Calculated properties

| compound | space group | method | remark | formation energy referenced to the P-3m1 phases of Ca3SeTe2 and Ba3SeTe2 [meV per atom] |
|---|---|---|---|---|
| Ba8CaSe3Te6 | P31m | r2SCAN0 | doubtful: it includes the strain energy of another functional's geometry | 18.67 |